Calculated properties

We ran HSE on AgCuZnGeS4 (I-4) and found that its volume is 20 Å³ per atom. When Sr4Nd4Ga3AlO16 (P1) is calculated with rev-vdW-DF2, the volume is 13 Å³ per atom. When Sn2TeS (P21/m) is calculated with r²SCAN+rVV10, the volume is 29 Å³ per atom. We ran r²SCAN on Ta3Pd2S6 (P63/mmc) and found that its volume is 18 Å³ per atom.